DFT results

Compound, Space group, Case, Method, Remark, Surface energy [J/m2]
Zr3Sn2Se8, C2/m, "(110) slab, 6.7 Å thick film", DFT (PBEsol), -, 0.42
V4C2PS, P-6m2, "(11-20) slab, 6.1 Å thick film", DFT (PBEsol), -, 2.46
BeAg2SnSe4, I-4, "(100) surface, 11.8 Å film", PET-OMat-S (machine-learned potential), -, 0.55
InNiLi2, F-43m, "(110) slab, 8.7 Å thick film", DFT (r2SCAN), -, 0.99
FeZn, P4/mmm, "(110) surface, 7.1 Å film", MACE-MPA-0 (machine-learned potential), -, 1.49
BiLaCa2O6, R-3, "(11-20) slab, 6.0 Å thick film", hybrid DFT (HSE06), -, 0.95
Cu4RuY5, P4/mmm, "(110) slab, 4.8 Å thick film", DFT (r2SCAN), -, 1.16
NiRuSc2, Fm-3m, "(110) slab, 8.9 Å thick film", rev-vdW-DF2, doubtful: it includes the strain energy of another functional's geometry, 1.91